| Formula | System | Theory | Remark | Result |
|---|---|---|---|---|
| bare amorphous HfO2 | - | r²SCAN ΔSCF on r²SCAN+rVV10 geometries | its lab check passed, but had no case like this; one small patch, and a learned potential made the glass; its calibration, in a metal, may not carry over | core-level Hf 4f7/2 binding energy (interior line, about 5 Å deep, from the vacuum level, calibrated to one measured line) 21.77 eV |
| OH-terminated α-cristobalite SiO2(101) bearing 4.9 single Si–OH groups per square nanometer | Hf atom (in Cl3H2HfO3Zr; bonded to 3 O, and to 2 O of the surface) of the adsorbed product of the step Hf-O-H* + ZrCl4 → Hf-O-ZrCl3* + HCl (earlier: HfCl4 binds at O-H and loses Cl as HCl, then H2O replaces the grafted group's Cl with OH, releasing HCl (three times)), coverage 0.61 × 10¹⁴ cm⁻² | HSE06 ΔSCF on r²SCAN+rVV10 geometries | its lab check passed, but had no case like this; its calibration, in a metal, may not carry over; the product may have lower forms; less sure for a transition metal in a compound | core-level Hf 4f7/2 binding energy (from the vacuum level of the adsorbate-free surface, calibrated to one measured line) 23.14 eV |
| β-Si3N4(0001) (6.0 NH2/nm², 6.0 NH/nm²) | Hf atom (in AlCl2H5HfN3; bonded to 3 N, and to 4 N of the surface) of the adsorbed product of the step Hf-N-H* + AlCl3 → Hf-N-AlCl2* + HCl (earlier: HfCl4 binds at N-H and loses Cl as HCl, then NH3 replaces the grafted group's Cl with NH2, releasing HCl (three times)), coverage 0.67 × 10¹⁴ cm⁻² | r²SCAN ΔSCF on r²SCAN+rVV10 geometries | its lab check passed, but had no case like this; its calibration, in a metal, may not carry over; the product may have lower forms; less sure for a transition metal in a compound | core-level Hf 4f7/2 binding energy (from the vacuum level of the adsorbate-free surface, calibrated to one measured line) 19.36 eV |
| clean Pt(111) surface | Hf atom (in Cl3Hf; bonded to 3 Cl, and to 3 Pt of the surface) of the adsorbed product of the step HfCl4 → HfCl3* + Cl*, coverage 0.94 × 10¹⁴ cm⁻² | RPBE ΔSCF on r²SCAN+rVV10 geometries | its lab check passed, but had no case like this; the program warned about the relaxation's electronic state; its calibration, in a metal, may not carry over; the product may have lower forms; less sure for a transition metal in a compound | core-level Hf 4f7/2 binding energy (from the Fermi level, calibrated to one measured line) 15.49 eV |